Within GGA-PBEsol, a neutral N-on-P antisite in In5NP4 [I-4, no. 82] (30-atom cell, from the pure elements) is found to have a formation energy E_f of 1.13 eV.
Within LDA, a neutral O interstitial defect in Ba4SrB3N6 [Im-3m, no. 229] (28-atom cell, from the pure elements) (remark: doubtful: it includes the strain energy of another functional's geometry) is found to have a formation energy E_f of -5.75 eV.
Within OFR2, a neutral Y vacancy (next to 1 Cu and 6 Pd) in Y4Pd3Cu [Pmm2, no. 25] (32-atom cell, from the pure elements) (remark: doubtful: it includes the strain energy of another functional's geometry) is found to have a formation energy E_f of 3.28 eV.
Within r²SCAN, a neutral O vacancy in UV2O6 [P-31m] (27-atom cell, from the pure elements) (remark: doubtful: it includes the strain energy of another functional's geometry) is found to have a formation energy E_f of 4.15 eV.
A neutral I vacancy (site 1 of 2) in a sheet of zirconium diiodide (36-atom cell, I-rich) was studied in PET-OMat-S (machine-learned potential), where its formation energy E_f equals 2.99 eV.
A neutral Se-on-Te antisite in Cu2HgSnSe2Te2 [Fmm2, no. 42] (32-atom cell, from the pure elements) was studied in PET-MAD-S 1.6 (machine-learned potential), where its formation energy E_f equals -0.27 eV.
Within r²SCAN+D3(BJ), a neutral In interstitial in In6Ga2Se7S [P3m1] (48-atom cell, from the pure elements) is found to have a formation energy E_f of 1.50 eV.
A neutral Co vacancy in inverse Heusler Fe2CoSi (32-atom cell, from the pure elements) was studied in r²SCAN, where its formation energy E_f equals 1.78 eV.
Within r²SCAN+D3(BJ), a neutral S vacancy (site 5 of 5) in TiSn3S5Se3 [P1, no. 1] (24-atom cell, from the pure elements) is found to have a formation energy E_f of 1.52 eV.
A neutral Cd vacancy in CdZnS2 [P-4m2] (32-atom cell, from the pure elements) was studied in MACE-MPA-0 (machine-learned potential), where its formation energy E_f equals 2.82 eV.
Within r²SCAN, a neutral Zn vacancy (6-fold site) in Ba2Zn3In2 [C2/m] (28-atom cell, from the pure elements) is found to have a formation energy E_f of 0.70 eV.
A neutral C vacancy (next to 3 Hf, 2 Nb and 1 Ta) in Hf3Ta2NbC6 [P-1] (24-atom cell, from the pure elements) was studied in r²SCAN+rVV10, where its formation energy E_f equals 1.45 eV.
A neutral O interstitial defect in ordered ZnS0.75Te0.25 [Cm, no. 8] (32-atom cell, from the pure elements) was studied in r²SCAN, where its formation energy E_f equals -0.27 eV.
A neutral Cu-on-Ga antisite in IrPdCuGa [F-43m, no. 216] (32-atom cell, from the pure elements) was studied in r²SCAN+D3(BJ), where its formation energy E_f equals 1.90 eV.
A neutral Al vacancy (next to 4 Al, 6 Co and 4 Cu) in Co3CuAl2 [P4mm, no. 99] (24-atom cell, from the pure elements) was studied in GGA-PBEsol, where its formation energy E_f equals 2.47 eV.
A neutral Hf-on-vanadium antisite in Hf2VPtN [P4/mmm, no. 123] (30-atom cell, from the pure elements) was studied in GGA-PBEsol, where its formation energy E_f equals 0.39 eV.
Within r²SCAN+SOC, a neutral In vacancy (site 1 of 3) in Pd6CuIn5 [C2/m, no. 12] (24-atom cell, from the pure elements) (remark: doubtful: it includes the strain energy of another functional's geometry) is found to have a formation energy E_f of 1.73 eV.
A neutral Ba vacancy (site 3 of 3) in Ba5LaO6 [C2/m, no. 12] (36-atom cell, from the pure elements) was studied in r²SCAN+D3(BJ)-ATM (remark: doubtful: it includes the strain energy of another functional's geometry), where its formation energy E_f equals 1.37 eV.
A neutral La-on-Au antisite in LaAuOS [Cmme, no. 67] (32-atom cell, from the pure elements) was studied in GGA-PBEsol, where its formation energy E_f equals -1.46 eV.
A neutral Zn vacancy (site 5 of 5) in Zn8S4Se3Te [Pmm2, no. 25] (32-atom cell, from the pure elements) was studied in LDA (remark: doubtful: it includes the strain energy of another functional's geometry), where its formation energy E_f equals 3.60 eV.
Within r²SCAN, a neutral O vacancy in SrCu7O12 [Im-3, no. 204] (40-atom cell, from the pure elements) is found to have a formation energy E_f of 0.93 eV.
A neutral Ru-on-Al antisite in RuAl12 [Im-3, no. 204] (26-atom cell, Al-rich) was studied in MS-PBEl (remark: doubtful: it includes the strain energy of another functional's geometry), where its formation energy E_f equals 1.61 eV.
Within r²SCAN+D3(BJ), a neutral Ga-on-As antisite (site 2 of 4) in In3Ga2PAs4 [Cm, no. 8] (30-atom cell, from the pure elements) (remark: doubtful) is found to have a formation energy E_f of 2.20 eV.
A neutral Cu vacancy in TiCuAl [I4mm, no. 107] (27-atom cell, from the pure elements) was studied in PET-OMAD-S (machine-learned potential), where its formation energy E_f equals 1.17 eV.
Within PET-OMat-S (machine-learned potential), a neutral Si vacancy in nickel disilicide [I4/mmm, no. 139] (under -0.75% of biaxial strain in the (001) plane, 24-atom cell, Ni-rich) is found to have a formation energy E_f of 0.31 eV.
Within HSE, a neutral Lu vacancy (next to 6 Se) in ordered LuSe0.75S0.25 [Pm-3m, no. 221] (32-atom cell, from the pure elements) (remark: doubtful: it includes the strain energy of another functional's geometry) is found to have a formation energy E_f of -0.82 eV.
A neutral Mo vacancy in WTiMo2S8 [Imm2, no. 44] (24-atom cell, from the pure elements) was studied in SevenNet-0 (machine-learned potential) (remark: doubtful: it includes the strain energy of another functional's geometry), where its formation energy E_f equals 5.63 eV.
A neutral Cu vacancy (site 3 of 5) in AuCu5Sn5Bi [P1, no. 1] (24-atom cell, from the pure elements) was studied in r²SCAN+SOC (remark: doubtful: it includes the strain energy of another functional's geometry), where its formation energy E_f equals 0.23 eV.
Within SOGGA, a neutral Sb vacancy in In2BiSbTe4 [P2/m, no. 10] (32-atom cell, from the pure elements) (remark: doubtful) is found to have a formation energy E_f of 0.13 eV.
A neutral F interstitial in Sr3CaF8 [I4/mmm] (48-atom cell, from the pure elements) was studied in r²SCAN, where its formation energy E_f equals 0.54 eV.
A neutral B vacancy (site 3 of 3) in Ga2AlB3As6 [Cm] (48-atom cell, from the pure elements) was studied in r²SCAN, where its formation energy E_f equals 1.82 eV.
Within GGA-PBEsol, a neutral Ge-on-Sn antisite (site 3 of 3) in ordered Sn0.75Ge0.25O2 [Cm, no. 8] (36-atom cell, from the pure elements) is found to have a formation energy E_f of 0.18 eV.